Computed values

* diamond cubic Si in Fd-3m, Au on Si's site next to interstitial Na, charge +1, spin 1/2, about Cs symmetry, nucleus: Na with 9 Si at 2.52 to 2.84 Å and 1 Au at 2.68 Å, part of the defect, 4.47 Å from the atom with the most spin: HSE06 hybrid DFT (remark: the ground state is unsure; the isotropic part lacks core polarization) ²³Na isotropic hyperfine coupling constant 1.49 MHz, b(²³Na) [A∥ = a + 2b] 0.59 MHz
* cubic diamond (C), substitutional Na impurity, charge -1, spin 1, about C2v symmetry, nucleus: Na with 12 C at 1.87 to 2.57 Å, part of the defect, 1.87 Å from the atom with the most spin: DD-PBE0 on HSE06 geometries (remark: the isotropic part lacks core polarization) ²³Na isotropic hyperfine coupling constant -20.8 MHz, b(²³Na) [A∥ = a + 2b] -17.7 MHz
* wurtzite ZnO, Na–Ag defect pair (Na_Zn–Ag_Zn), charge 0, spin 1, about Cs symmetry, nucleus: Na with 4 O at 2.17 to 2.24 Å, part of the defect, 3.2 Å from the atom with the most spin: HSE06 hybrid DFT (remark: the isotropic part lacks core polarization) ²³Na isotropic hyperfine coupling constant -1.51 MHz, b(²³Na) [A∥ = a + 2b] 0.55 MHz